B3LYP-D4/C-PCM predicts that the first transition state in the aqueous cleavage of the Si-O bond of Si(OH)3-OSi(NH2)3 (a cluster model of silicon oxynitride) by water (3 further explicit waters, in pure water, associative path; at this point: Si-O forms) has a distance between the central Si and the leaving O of 1.627 Å, an imaginary frequency magnitude of 167 1/cm, a Si···O distance for the bond being formed of 2.272 Å and an attack angle relative to the bond to the leaving group of 84 deg.

r2SCAN+rVV10 gives the reaction Y-O + NH3 → Y-NH2 + H-O of one molecule with one Y-O bond in non-crystalline Y₂O₃ (one typical site with d(Y–O) = 2.16 Å, CN(attacked Y) = 6 O, CN(leaving O) = 4 Y, ∠Y–O–Y = 87°, 100° and 105° to this bond) (remark: a learned potential made the glass; other bonds change too; includes a lasting rearrangement of the glass) a zero-point contribution to the precursor-state energy (referenced to the gas-phase molecule and pristine glass) of 0.12 eV.

LDA on r2SCAN+rVV10 geometries predicts that a freestanding (001)-oriented monoclinic ZrO₂ (P21/c) thin film with a thickness of 6 cation layers (2×1 cell, bare, doped with 1 N for O and 1 F for O per 54 Å² cell, dopants in the outermost cation layer) (remark: not checked against measurements) has an E_sol(N), HF and NH₃ consumed, H₂O released of 0.936 eV per N and a change in E_vac(dopant side) − E_vac(far side) due to doping of -0.26 eV.

transition-state theory on RPBE with r2SCAN+rVV10's prefactor predicts that Mn/Ag(110) (single adatom) (remark: the same calculation in r2SCAN+rVV10 missed its lab check on barriers; the prefactor is assumed, and may be tenfold off) has a single-path rate of place exchange between adatom and surface atom at 25 °C of 2.6e+10 s⁻¹ and a single-path rate of place exchange between adatom and surface atom at 100 °C of 6.2e+10 s⁻¹.

binary-encounter-Bethe (BEB) theory on Hartree-Fock orbitals with an ωB97M-V threshold predicts that gaseous AsH2(NH2) (name: aminoarsine) (remark: not checked against measurements) has a total electron ionization cross section at 10 eV of 0.0120 Å², a total electron ionization cross section at 12 eV of 0.630 Å² and a total electron ionization cross section at 15 eV of 1.61 Å².

binary-encounter-Bethe (BEB) theory on G0W0 levels//ωB97X-D3(BJ) predicts that gaseous Ru(NH3) (name: ammineruthenium) (remark: not checked against measurements; a ground state's spin is unsure) has a maximum total electron ionization cross section σ_max of 12.1 Å² and an incident electron energy at maximum ionization cross section of 60 eV.

rev-vdW-DF2 gives Ir(100) with one top-layer Ir atom replaced by Sc (remark: the real surface reconstructs, unlike this one) a height h of Sc above the top atoms of the bare surface of 0.42 Å, a deviation of the scandium atom from the regular lattice position of 0.42 Å, a shortest Sc–Ir distance of 2.82 Å, a Sc Bader charge of 1.50 e and a max. host atom displacement of 0.06 Å.

r2SCAN on HSE06 geometries predicts that a defect pair of a Nb substitutional on Hf and a Sr substitutional on Hf in monoclinic hafnium dioxide (charge -2, spin 1/2, about C1 symmetry, nucleus: Hf with 7 O at 2.07 to 2.26 Å, 3.43 Å from the atom with the most spin) (remark: hardly checked against measurements for such a metal; the isotropic part lacks core polarization) has a Hf-177 isotropic HFCC of 5.18 MHz and a ¹⁷⁷Hf anisotropic hyperfine parameter b (A∥ = a + 2b) of 0.24 MHz.